Calculated properties

Crystal & Space group & System & Theory & Remark & Result \\
\hline
tetragonal Mo$_5$Ge$_3$ (100)/tetragonal RbAlF$_4$ (001) interface & - & - & r2SCAN+rVV10 & - & shortest distance across the interface 2.45 Å; dipole-induced potential shift at the interface 2.38 eV \\
α-Ta (111)/rhombohedral Al$_2$O$_3$ (0001) interface & - & - & r2SCAN+rVV10 with HSE06 band edges & this method failed a lab check: a barrier's change between two metals on one substrate & n-type Schottky barrier 3.61 eV; p-type Schottky barrier 4.58 eV \\
tetragonal Pt$_3$Ge (101)/cubic BaSnO$_3$ (100) interface & - & - & r2SCAN+rVV10 with HSE06 band edges & this method failed a lab check: a barrier's change between two metals on one substrate & n-type Schottky barrier 0.135 eV; p-type Schottky barrier 2.45 eV \\
ordered Mg$_{0.5}$Zn$_{0.5}$Be$_3$O$_4$ & No. 119 & - & r2SCAN meta-GGA & - & magnetization M 0.00 μ_B/atom \\
cubic Fe (100)/cubic MgS (100) interface & - & - & r2SCAN+rVV10 with HSE06 band edges & this method failed a lab check: a barrier's change between two metals on one substrate & n-type Schottky barrier 0.715 eV; p-type Schottky barrier 3.12 eV \\
cubic MgAl$_2$O$_4$ (110) on a perovskite YScO$_3$ (001) substrate & - & - & r2SCAN+rVV10 with HSE06 band edges & - & E$_v$(MgAl$_2$O$_4$) - E$_v$(YScO$_3$) -0.827 eV; E$_c$(MgAl$_2$O$_4$) - E$_c$(YScO$_3$) 0.140 eV \\
cubic GaP (110)/HfO$_2$ (010) (Pbca) interface & - & - & r2SCAN+rVV10 & - & work per unit area to separate the interface into two free surfaces 1.52 J m⁻²; shortest distance across the interface 1.92 Å; dipole-induced potential shift at the interface 0.495 eV \\
cubic SrTe (100)/orthorhombic SrCaSi (100) interface & - & - & r2SCAN+rVV10 & - & work per unit area to separate the interface into two free surfaces 0.720 J m⁻²; shortest distance across the interface 3.14 Å; dipole-induced potential shift at the interface 0.507 eV \\
chalcopyrite AgAlTe$_2$ (101) on an orthorhombic Ag$_3$PS$_4$ (100) substrate & - & - & r2SCAN+rVV10 with HSE06 band edges & - & E$_v$(AgAlTe$_2$) - E$_v$(Ag$_3$PS$_4$) 0.704 eV; E$_c$(AgAlTe$_2$) - E$_c$(Ag$_3$PS$_4$) 0.370 eV \\
cubic SrTe (100)/monoclinic HfZrO$_4$ (001) [ferroelectric hafnia (100)] interface & - & - & r2SCAN+rVV10 & - & work per unit area to separate the interface into two free surfaces 0.780 J m⁻²; shortest distance across the interface 2.39 Å; dipole-induced potential shift at the interface -0.745 eV \\
PdCoO2 on GaAs(001) & - & - & r2SCAN with HSE06 band edges & this method failed a lab check: a barrier's change between two contacts on one III–V crystal; this method failed a lab check: a barrier's change between two nitrides or other such compounds on Si or Ge & n-type Schottky barrier 0.398 eV; p-type Schottky barrier 0.827 eV \\
In4GaN5 & Cmc21 & (010) surface & r2SCAN meta-GGA & - & surface energy per unit area 1.48 J m⁻² \\
Sr/BeTe (001) stack & - & - & r2SCAN with HSE06 band edges & this method failed a lab check: a barrier's change between two contacts on one III–V crystal; this method failed a lab check: a barrier's change between two nitrides or other such compounds on Si or Ge & n-type Schottky barrier 0.951 eV; p-type Schottky barrier 1.46 eV \\
P6222 TaGe2(10-10) on Fm-3m CaO(100) & - & - & r2SCAN+rVV10 & this method failed a lab check: work of separation & work per unit area to separate the interface into two free surfaces 1.47 J m⁻² \\
tetragonal LuPO$_4$ (100)/rhombohedral CuInO$_2$ (01$\bar{1}$2) interface & - & - & r2SCAN+rVV10 & - & work per unit area to separate the interface into two free surfaces 1.29 J m⁻²; shortest distance across the interface 2.29 Å; dipole-induced potential shift at the interface 0.551 eV \\
cubic NaF (100) on an orthorhombic Zr$_3$N$_4$ (100) substrate & - & - & r2SCAN+rVV10 with HSE06 band edges & - & E$_v$(NaF) - E$_v$(Zr$_3$N$_4$) -4.86 eV; E$_c$(NaF) - E$_c$(Zr$_3$N$_4$) 2.02 eV \\
In$_{0.6875}$Al$_{0.25}$Ga$_{0.0625}$As–Al$_{0.25}$Ga$_{0.75}$As$_{0.0625}$Sb$_{0.9375}$ heterointerface on a (001) InP substrate & - & - & HSE06 + SOC & - & E$_c$(Al$_{0.25}$Ga$_{0.75}$As$_{0.0625}$Sb$_{0.9375}$) - E$_c$(In$_{0.6875}$Al$_{0.25}$Ga$_{0.0625}$As) 0.747 eV; E$_v$(In$_{0.6875}$Al$_{0.25}$Ga$_{0.0625}$As) - E$_v$(Al$_{0.25}$Ga$_{0.75}$As$_{0.0625}$Sb$_{0.9375}$) -0.802 eV; calculated energy gap of In$_{0.6875}$Al$_{0.25}$Ga$_{0.0625}$As 0.911 eV; calculated energy gap of Al$_{0.25}$Ga$_{0.75}$As$_{0.0625}$Sb$_{0.9375}$ 0.857 eV \\
Ca$_4$Bi$_2$O$_9$ & No. 165 & partner: Ag(111) & r2SCAN+rVV10 & - & r2SCAN+rVV10 work of adhesion W$_{ad}$ with Ag(111) 1.62 J m⁻²; wetting ratio W$_{ad}$/2γ with Ag(111) (r²SCAN+rVV10) 0.69; interface energy with Ag(111) (r2SCAN+rVV10) 0.59 J m⁻² \\
β-Al$_{0.25}$Ga$_{1.75}$O$_3$–β-Al$_{1.5}$Ga$_{0.5}$O$_3$ heterointerface on a (010) β-AlGaO$_3$ substrate & - & - & a dielectric-dependent hybrid + SOC & - & E$_c$(β-Al$_{1.5}$Ga$_{0.5}$O$_3$) - E$_c$(β-Al$_{0.25}$Ga$_{1.75}$O$_3$) 1.28 eV; calculated energy gap of β-Al$_{0.25}$Ga$_{1.75}$O$_3$ 5.47 eV; calculated energy gap of β-Al$_{1.5}$Ga$_{0.5}$O$_3$ 6.93 eV \\
trigonal MgBr$_2$ (0001) on a rhombohedral ScCl$_3$ (0001) substrate & - & - & r2SCAN+rVV10 with HSE06 band edges & - & E$_v$(MgBr$_2$) - E$_v$(ScCl$_3$) 1.19 eV; E$_c$(MgBr$_2$) - E$_c$(ScCl$_3$) 1.50 eV \\
cubic CdSe (110)/cubic BaSnO$_3$ (100) interface & - & - & r2SCAN+rVV10 & - & work per unit area to separate the interface into two free surfaces 0.945 J m⁻²; shortest distance across the interface 2.29 Å; dipole-induced potential shift at the interface 1.24 eV \\
Fm-3m NaCl(100) on P4mm BaTiO3(100) & - & - & r2SCAN+rVV10 & - & work per unit area to separate the interface into two free surfaces 1.13 J m⁻²; shortest distance across the interface 2.50 Å; dipole-induced potential shift at the interface -0.0876 eV \\
Ti$_4$Be$_2$O & No. 227 & - & r2SCAN meta-GGA & - & modulus of elasticity in shear 84 GPa; elastic modulus 213 GPa \\
MgS & F-43m & - & DD-r2SCANH & - & calculated VBM–CBM gap 5.69 eV \\